Y solute at the Σ13 (431)/[-111] symmetrical tilt grain boundary of bcc Mo, Γ = 1/1.01 atoms/nm² | r2SCAN meta-GGA (remark: not checked against measurements) | free surface segregation energy E_seg (bulk Mo substitutional reference, most stable site on either fracture surface, exothermic negative): -3.21 eV
Ag at the Mo(110)/TiN(111) coincidence interface with N-terminated TiN, solute coverage 1 atom per 0.98 nm², 14:13 coincidence cell, 0.8° rotation, TiN strained 0.2% and -2.7% | r2SCAN meta-GGA (remark: not checked against measurements; an idealized interface, with no sites tried inside the TiN; the fracture surfaces are metastable) | free-surface segregation energy of a solute from a substitutional site in bulk Mo to the TiN fracture surface (negative if bound): -1.77 eV
silver at the coincidence-lattice interface between Mo(110) and the N-terminated (000-1) face of wurtzite-structure AlN, solute coverage 1 atom per 0.84 nm², 6:5 coincidence cell, 19.5° rotation, AlN strained 1.4% and -0.6% | r2SCAN meta-GGA (remark: not checked against measurements; an idealized interface, with no sites tried inside the AlN) | ΔE_seg^s, bulk Mo substitutional site → Mo fracture surface (negative if segregation is favored): -1.91 eV